Calculated properties

formula	symmetry	case	theory	ionisation energy [eV]	observed
Bi₂S₂Se(011)	Immm	top layer S, then Bi, from the bulk band edges	r²SCAN+rVV10	5.51	-
AgC₆F₅(110)	Cmcm	top layer F, then F, C, CF and C, from the bulk band edges	r²SCAN+rVV10	6.58	-
AuLaSe₂(100)	Pbcm	top layer half a layer of Au, then Se, from the bulk band edges	hybrid DFT (HSE06)	5.66	-
ordered MgSn₀.₅Si₀.₅P₂(110)	I-4	top layer MgSiP₂, then P, from the bulk band edges	DFT (r2SCAN)	5.81	-
trigonal FOY(0001)	-	top layer F, then Y, from the bulk band edges	DFT (r2SCAN)	6.80	-
CaCoN₃(001)	C2/m	top layer N, then N, from the bulk band edges	hybrid DFT (HSE06)	4.81	-
SnVO4	Cmmm	(100) surface, ending in O over SnVO2, from the bulk band edges	r²SCAN+U	7.64	-
Ba₂S₄Si(010)	Pnma	top layer half a layer of S, then Ba₂SiS₂, from the bulk band edges	r²SCAN+rVV10	5.90	-
Ag₂Te₃Zr(100)	C2/m	top layer Ag, then Te, from the bulk band edges	r²SCAN+rVV10	4.70	-
Rh2S3	Pbcn	(001) surface, ending in half a plane of S over S and Rh, from the bulk band edges	hybrid DFT (HSE06)	6.35	-
Ag2In2Te3S	C2	(110) surface, ending in S over In, from the bulk band edges	r²SCAN+rVV10	5.54	-
As2Te3O11	P-1	(01-1) surface, ending in Te3O8 over 3 O, from the bulk band edges	hybrid DFT (HSE06)	7.37	-
Ag2FeSnSe4	Pmn21	(100) surface, ending in half a plane of Ag2Se2 over FeSnSe2, from the bulk band edges	hybrid DFT (HSE06)	5.97	-
BaLa₂S₅Zn(102)	I4/mcm	top layer La, then S, from the bulk band edges	DFT (r2SCAN)	5.09	-
Br₅Cs₂Tl(100)	Pnma	top layer Cs, then 3 Br, from the bulk band edges	r²SCAN+rVV10	6.03	-
BaMnSe₃Sr(100)	Pnma	top layer Sr, then Se, Ba, Se, Mn and Se, from the bulk band edges	hybrid DFT (HSE06)	3.34	-
AgFeO₈S₂(101)	C2/m	top layer O, then O and 2 O, from the bulk band edges	r²SCAN+U	7.39	-
Ge	P43212	(001) surface, ending in half a plane of Ge over Ge, Ge, Ge and Ge, from the bulk band edges	hybrid DFT (HSE06)	5.03	Ge (Fd-3m): ionisation energy = 4.8 eV (vacuum-cleaved surface)
NiSb2O6	P42/mnm	(001) surface, ending in half a plane of NiO2 over SbO2, from the bulk band edges	r²SCAN+U	7.30	-
BaCe₂FeS₅(101)	I4/mcm	top layer half a layer of S, then S, Ce and S, from the bulk band edges	DFT (r2SCAN)	4.69	-
BaCu₂GeS₄(10-12)	P3₁21	top layer CuS₂, then Ge, from the bulk band edges	DFT (r2SCAN)	4.87	-
Cr₂GaNaO₈(11-2)	C2/m	top layer O, then O, from the bulk band edges	hybrid DFT (HSE06)	8.95	-
BaCa2Se3	P-3m1	(10-10) surface, ending in Se (out of CaSe) over Ca (out of CaSe) and BaSe, from the bulk band edges	r²SCAN+rVV10	6.38	-
ordered Mg₀.₂₅Zn₀.₇₅O(010)	Cm	top layer MgZn₃O₄, then MgZn₃O₄, from the bulk band edges	DFT (r2SCAN)	5.97	-
cubic CaO₃Ti(100)	-	top layer CaO, then TiO₂, from the bulk band edges	DFT (r2SCAN)	4.64	-
AgZn2AlTe4	I-42m	(001) surface, ending in half a plane of Zn over 2 Te, from the bulk band edges	r²SCAN+rVV10	5.22	-
KMnO4	Pnma	(001) surface, ending in O over O and K, from the bulk band edges	DFT (r2SCAN)	7.84	-
ordered Hf₀.₈₇₅Zr₀.₁₂₅O₂(001)	P1	top layer 2 O, then 2 O, 2 Hf and HfZr, from the bulk band edges	DFT (r2SCAN)	7.88	-
O₄SiZn₂(100)	I-42m	top layer 2 O, then Zn₂Si, from the bulk band edges	DFT (r2SCAN)	8.65	-
ferruccite (BF₄Na)	Cmcm	(001) surface, top layer F, then NaBF₂, from the bulk band edges	hybrid DFT (HSE06)	11.09	-
F₄MgSn(1-10)	P-1	top layer half a layer of Sn₂F₂, then F, from the bulk band edges	hybrid DFT (HSE06)	6.71	-
ordered In₁.₅Al₀.₅O₃(10-11)	R-3	top layer half a layer of In, then O and O, from the bulk band edges	DFT (r2SCAN)	6.32	-